trigonal Nb₃Co₈Pt (space group P3m1) | r2SCAN with spin–orbit coupling | orbital moments (spins along c, Pt) 0.047 μB
NaGdO2 (space group I41/amd) | r2SCAN with spin–orbit coupling | orbital moments (spins along c, Gd) 0.016 μB | orbital moments (spins along a, Gd) 0.017 μB
rhombohedral Y₂Fe₅Co₁₂ (space group R3̄m) | r2SCAN with spin–orbit coupling | orbital moments (spins along c, Y) -0.024 μB | orbital moments (spins along a, Y) -0.021 μB
tetragonal NiPt₃Cu₂ (space group P4/mmm) | r2SCAN with spin–orbit coupling | orbital moments (spins along c, Ni) 0.050 μB | orbital moments (spins along a, Ni) 0.006 μB
trigonal Sc₂CoCuSn₂ (space group P3m1) | r2SCAN with spin–orbit coupling | orbital moments (spins along [−0.37 −0.73 1], Co) 0.086 μB
Hf5FeRu4 (space group P4/mmm) | r2SCAN with spin–orbit coupling | orbital moments (spins along [110], Fe) 0.014 μB
saltonseaite (K3NaMnCl6) (space group R-3c) | r2SCAN with spin–orbit coupling | orbital moments (spins along c, Mn) 0.005 μB | orbital moments (spins along a, Mn) 0.005 μB
orthorhombic Fe₂WO₆ (space group Pnnm) | r2SCAN with spin–orbit coupling | orbital moments (spins along b, Fe) 0.015 μB | orbital moments (spins along c, Fe) 0.013 μB
TiV5Mn6 (space group Cmmm) | r2SCAN with spin–orbit coupling | orbital moments (spins along c, Ti) -0.018 μB | orbital moments (spins along b, Ti) -0.017 μB
orthorhombic Fe₄Zn (space group Fmmm) | r2SCAN with spin–orbit coupling | orbital moments (spins along c, Zn) -0.001 μB | orbital moments (spins along a, Zn) -0.002 μB
monoclinic Ni₃PdCu (space group C2/m) | r2SCAN with spin–orbit coupling | orbital moments (spins along [−0.01 0 1], Pd) 0.016 μB | orbital moments (spins along b, Pd) 0.018 μB
tetragonal TiMnCo₂Rh₂Al₂ (space group P4̄m2) | r2SCAN with spin–orbit coupling | orbital moments (spins along c, Mn) 0.019 μB | orbital moments (spins along c, Co) 0.027 μB | orbital moments (spins along a, Mn) 0.020 μB